Calculated properties

Compound & Space group & System & Method & Remark & Result \\
\hline
monoclinic Cu₃PSSe₃ & Cm, no. 8 & - & PET-OMat-S (machine-learned potential) & - & bulk modulus K 69 GPa \\
tetragonal PdRh₃ & P4/mmm, no. 123 & - & HSE06 & doubtful: it includes the strain energy of another functional's geometry & formation energy 0.06 eV atom⁻¹ \\
tetragonal LaNiGa₅ & P4/mmm, no. 123 & - & LDA & - & density of electronic states g(E) within roughly 0.2 eV on either side of the Fermi level 0.403 states/eV per atom \\
trigonal Cs₃KMoWO₈ & P3m1, no. 156 & - & LDA & doubtful: it includes the strain energy of another functional's geometry & formation energy -2.42 eV atom⁻¹ \\
cubic NiPd₃Zn₄As₄ & P-43m, no. 215 & - & LAK & doubtful: it includes the strain energy of another functional's geometry & formation energy -0.22 eV atom⁻¹ \\
orthorhombic Cu₄TiTe₂S₂ & Fmm2, no. 42 & - & r²SCAN+SOC & doubtful & mh* (harmonic average over directions) 0.731 m0 \\
CsNaMg2As2 & P4mm & - & PBEsol & - & Debye temperature from elastic constants 200.9 K \\
trigonal ScAl₃N₄ & P3m1, no. 156 & -3% biaxial strain in the (0001) plane & mTASK & - & calculated electronic band gap 4.18 eV \\
Pb6SeTe5 & C2/m & - & PET-OMAD-S (machine-learned potential) & - & Hill-averaged shear modulus GH 20.67 GPa; Hill Young's modulus EH 53.78 GPa; Poisson's ratio νH in the Hill approximation 0.301; aggregate compressional wave velocity VP 2.953 km s⁻¹; polycrystalline transverse sound velocity 1.576 km s⁻¹; Debye temperature from elastic constants 164.1 K \\
MgZnS2 & P-4m2 & +1% biaxial strain in the (001) plane & r2SCAN & - & average volume per atom 21.2 A^3/atom \\
rhombohedral Y₃ScO₆ & R-3, no. 148 & +1% uniaxial strain along [11-20] & MACE-MPA-0 (machine-learned potential) & - & average volume per atom 14.5 A^3/atom \\
orthorhombic YSc₂InN₄ & Pmm2, no. 25 & -1% biaxial strain in the (010) plane & SevenNet-0 (machine-learned potential) & - & average volume per atom 12.6 A^3/atom \\
orthorhombic NaAgS & Cmme, no. 67 & - & PBEsol & - & bulk modulus K 30 GPa \\
hexagonal InSeF & P6₃mc, no. 186 & - & r2SCAN & doubtful & ε∞ (isotropic average) 7.276; static refractive index n(0) averaged over directions 2.697 \\
Zr6RhSn & Pm-3 & - & PBEsol & - & bulk modulus K 121 GPa \\
monoclinic Hf₂ZrTi₃N₆ & C2/m, no. 12 & - & SCAN+rVV10 & - & average volume per atom 10.6 A^3/atom \\
orthorhombic HfTi₃C₄ & Cmmm, no. 65 & - & PET-OMat-S (machine-learned potential) & - & bulk modulus K 243 GPa \\
monoclinic Zn₂ZrO₄ & C2/m, no. 12 & - & PBEsol & - & formation energy -2.28 eV atom⁻¹ \\
Zn2Cd4SeTe5 & P3m1 & - & PET-MAD-S 1.6 (machine-learned potential) & - & formation energy -0.60 eV atom⁻¹ \\
orthorhombic MgYZn₄ & Immm, no. 71 & - & r2SCAN & - & min. optical phonon freq. at Γ (imag. as negative) -71.47 cm-1 \\
monoclinic TaCoRh & C2/m, no. 12 & -1% biaxial strain in the (001) plane & PBEsol & - & average volume per atom 13.4 A^3/atom \\
hexagonal BaPtSe & P6₃/mmc, no. 194 & - & PBEsol & - & elastic stiffness coefficient c44 30.11 GPa; Poisson's ratio νH in the Hill approximation 0.323; aggregate compressional wave velocity VP 3.489 km s⁻¹; polycrystalline transverse sound velocity 1.784 km s⁻¹; Debye temperature from elastic constants 203.7 K \\
tetragonal InGa₃P₂Sb₂ & P-4m2, no. 115 & -3% biaxial strain in the (001) plane, other dimensions held & HSE06 & - & calculated electronic band gap 0.95 eV \\
tetragonal LuTeCl & P4/nmm, no. 129 & - & PBEsol & - & bulk modulus K 72 GPa \\
rhombohedral InAl₃AsSb₃ & R3m, no. 160 & - & PBEsol & without LO-TO splitting & top zone-centre optical mode 346 cm-1 \\
orthorhombic Zn₂Si & Immm, no. 71 & - & HSE06 & without LO-TO splitting & top zone-centre optical mode 162 cm-1 \\
D022-Mn3Ga & I4/mmm & - & PBEsol+DMFT & - & maximum long-time d-shell magnetic moment in the paramagnetic phase 2.940 μB; maximum short-time (τ = 0) d-shell moment 3.271 μB \\
trigonal TaWSe₂Te₂ & P3m1, no. 156 & +0.5% biaxial strain in the (0001) plane & HSE06 & - & density of electronic states g(E) within roughly 0.2 eV on either side of the Fermi level 0.385 states/eV per atom \\
tetragonal Mg₂NbPd₂Au & I4/mmm, no. 139 & - & PET-OMat-S (machine-learned potential) & - & formation energy -0.51 eV atom⁻¹ \\
rhombohedral KNaSn₂Cl₆ & R3, no. 146 & - & PET-MAD-S 1.6 (machine-learned potential) & - & average volume per atom 32.3 A^3/atom \\
rhombohedral MgHgZn₃Te₅ & R3m, no. 160 & - & PBEsol & - & mh* (harmonic average over directions) 0.165 m0; Hill-averaged shear modulus GH 18.02 GPa; Hill Young's modulus EH 47.64 GPa; elastic stiffness coefficient c11 72.02 GPa; elastic stiffness coefficient c12 31.33 GPa \\
BaS2 & I4/mcm & +1.5% biaxial strain in the (001) plane & PBEsol+SOC & - & calculated lowest direct bandgap 1.784 eV \\